According to HSE06 ΔSCF on r2SCAN+rVV10 geometries, an F atom (bonded to Si of the surface) of reacted XeF2 (split into Xe (with no bond to the surface), F (on Si) and CH3F (with CH3 from the slab, with no bond to the surface)) on low-cristobalite SiO2 (101) facet carrying trimethylsilyloxy groups at 2.4/nm² and OH at 2.4/nm² (at a coverage of 0.61/nm²) (remark: not checked against measurements; one of several forms of this termination; other products may be lower) has a F 1s BE shift (reference: F attached to Xe in XeF2 vapor) of -0.06 eV.
According to HSE06 ΔSCF on r2SCAN+rVV10 geometries, an F atom (bonded to Al of the surface; one of 3 alike) of reacted NF3 (split into NO (with O from the slab, with no bond to the surface) and 3 × F (on Al)) on bare α-Al2O3(0001) (coverage 0.73 per nm²) (remark: not checked against measurements; other products may be lower) has a F 1s BE shift (reference: F attached to N in NF3 vapor) of -5.47 eV.
At the r2SCAN ΔSCF level, the F(O)-F(O) complex in baddeleyite-type HfO2 (charge 0, on the O site with 3 Hf at 2.04 to 2.14 Å, atom: F with 3 Hf at 2.20 to 2.29 Å, 1 F at 2.27 Å and 5 O at 2.55 to 2.77 Å, part of the defect) (remark: such values missed their lab check, which had only other elements) shows a F 1s binding energy minus that of fluorine substituting for oxygen in charge state +1 of -1.39 eV, an initial-state contribution to the F 1s core-level shift relative to substitutional F on the O site in charge state +1 of -1.08 eV and a F 1s XPS shift due to final-state effects (referenced to fluorine substituting for oxygen in the +1 charge state) of -0.31 eV.